VHfS$_{4}$ (P2/m, monoclinic); DFT-LDA; density of states within about 0.2 eV of the Fermi level: 0.588 states/eV per atom; spin polarisation near the Fermi level: 50.95 %; largest spin moment on one atom: 0.770 μB
FeCoNi (I4mm, tetragonal), -2% (100) biaxial strain; DFT (PBE); density of states within about 0.2 eV of the Fermi level: 1.072 states/eV per atom; mean Fermi velocity: 2.710 10⁵ m/s; spin polarisation near the Fermi level: -67.71 %; largest spin moment on one atom: 2.569 μB; energy relative to the unstrained cell: 8.704 meV/atom; mean in-plane stress, positive in tension: -6.644 GPa
La2VAlO6 (P4/mmm); DFT (PBE); density of states within about 0.2 eV of the Fermi level: 0.229 states/eV per atom; spin polarisation near the Fermi level: 84.27 %; largest spin moment on one atom: 1.630 μB
Cd$_{2}$Zn$_{3}$O$_{5}$ (Immm, orthorhombic), P = 4 GPa; DFT (PBEsol) (remark: doubtful); density of states within about 0.2 eV of the Fermi level: 0.049 states/eV per atom
Ni$_{5}$In$_{4}$Sn (Cm, monoclinic); rSCAN; density of states within about 0.2 eV of the Fermi level: 0.637 states/eV per atom
fcc Hf; DFT (PBE); density of states within about 0.2 eV of the Fermi level: 1.522 states/eV per atom; mean Fermi velocity: 4.346 10⁵ m/s
Fe3Ni5 (Pm); DFT (PBE); density of states within about 0.2 eV of the Fermi level: 0.909 states/eV per atom; spin polarisation near the Fermi level: -62.42 %; largest spin moment on one atom: 2.766 μB
SrPbGe2O6 (P4/mmm), +0.75% uniaxial strain along [001]; DFT (PBEsol); density of states within about 0.2 eV of the Fermi level: 0.011 states/eV per atom; energy relative to the unstrained cell: 0.406 meV/atom; uniaxial stress, positive in tension: 1.678 GPa
FeCoSi$_{4}$ (R$\bar{3}$m, rhombohedral), P = 15 GPa; RPBE; density of states within about 0.2 eV of the Fermi level: 0.538 states/eV per atom
Bi$_{2}$RuFeO$_{6}$ (R3, rhombohedral); DFT (PBE) (remark: not the ground state); density of states within about 0.2 eV of the Fermi level: 0.690 states/eV per atom; largest spin moment on one atom: 3.454 μB
TaNbC$_{2}$ (P4/mmm, tetragonal); WC; density of states within about 0.2 eV of the Fermi level: 0.333 states/eV per atom; mean Fermi velocity: 8.634 10⁵ m/s
Ca2ZrRuO6 (P4/mmm), on the lattice of Sr2ZrRuO6; DFT (PBEsol); density of states within about 0.2 eV of the Fermi level: 0.488 states/eV per atom
Hf3Ge2 (P4/mbm), -1% biaxial strain in the (110) plane; DFT (PBE); density of states within about 0.2 eV of the Fermi level: 0.686 states/eV per atom
Ag6AlBi (Pmm2), +0.75% uniaxial strain along [010]; revPBE; density of states within about 0.2 eV of the Fermi level: 0.284 states/eV per atom
Ru$_{2}$Rh (Cmcm, orthorhombic), under uniaxial strain of -1.6% in the [100] direction; r2SCAN meta-GGA; density of states within about 0.2 eV of the Fermi level: 0.839 states/eV per atom; energy relative to the unstrained cell: 5.571 meV/atom; uniaxial stress, positive in tension: -8.156 GPa
Pb$_{2}$TaSnO$_{6}$ (P4/mmm, tetragonal); DFT-LDA; density of states within about 0.2 eV of the Fermi level: 0.353 states/eV per atom